Computed values

crystal	symmetry	method	E_form [eV atom⁻¹]
Ba3Ag4Sn4	#71	r2SCAN meta-GGA	-0.50